Calculated properties

At the transition-state theory on ωB97M(2)//PBE0-D3(BJ) level, the gas-phase reaction SiH3(OEt) → SiH4 + MeCHO (remark: not checked against measurements) shows a log10(k∞/s⁻¹) at 200 °C of -19.9, a log10(k∞/s⁻¹) at 300 °C of -14.1 and a log10(k∞/s⁻¹) at 400 °C of -10.0. According to transition-state theory on CCSD(T)//PBE0-D3(BJ), the gas-phase reaction Al(iBu)3 → AlH(iBu)2 + Me2C=CH2 (remark: not checked against measurements) has a log10(k∞/s⁻¹) at 200 °C of 1.0, a log10(k∞/s⁻¹) at 300 °C of 3.3 and a log10(k∞/s⁻¹) at 400 °C of 4.9. According to transition-state theory on ωB97M(2)//PBE0-D3(BJ), the gas-phase reaction GeEt2 → GeHEt + C2H4 (remark: not checked against measurements; the saddle lies below the separated products) has a log10(k∞/s⁻¹) at 200 °C of 4.5, a log10(k∞/s⁻¹) at 300 °C of 6.0 and a log10(k∞/s⁻¹) at 400 °C of 7.1. According to transition-state theory on ωB97M(2)//PBE0-D3(BJ), the gas-phase reaction Nb(OEt)5 → NbH(OEt)4 + MeCHO (remark: not checked against measurements; the saddle lies below the separated products) has a log10(k∞/s⁻¹) at 200 °C of -5.7, a log10(k∞/s⁻¹) at 300 °C of -2.4 and a log10(k∞/s⁻¹) at 400 °C of 0.0. At the transition-state theory on CCSD(T)//PBE0-D3(BJ) level, the gas-phase reaction ZnCl(NiPr2) → ZnCl(NHiPr) + propene (remark: not checked against measurements) shows a log10(k∞/s⁻¹) at 200 °C of -16.7, a log10(k∞/s⁻¹) at 300 °C of -11.5 and a log10(k∞/s⁻¹) at 400 °C of -7.8. According to transition-state theory on ωB97M(2)//PBE0-D3(BJ), the gas-phase reaction SiH3Et → SiH2 + C2H6 (remark: not checked against measurements) has a log10(k∞/s⁻¹) at 200 °C of -19.3, a log10(k∞/s⁻¹) at 300 °C of -13.5 and a log10(k∞/s⁻¹) at 400 °C of -9.4. According to transition-state theory on r2SCAN-D4//PBE0-D3(BJ), the gas-phase reaction Zr(OMe)4 → ZrH(OMe)3 + HCHO (remark: not checked against measurements; the saddle lies below the separated products) has a log10(k∞/s⁻¹) at 200 °C of -11.9, a log10(k∞/s⁻¹) at 300 °C of -7.2 and a log10(k∞/s⁻¹) at 400 °C of -3.9. At the transition-state theory on PBE0-D3(BJ) level, the gas-phase reaction BCl2(NHEt) → BCl2(NH2) + C2H4 (remark: not checked against measurements) shows a log10(k∞/s⁻¹) at 200 °C of -24.1, a log10(k∞/s⁻¹) at 300 °C of -17.5 and a log10(k∞/s⁻¹) at 400 °C of -12.8.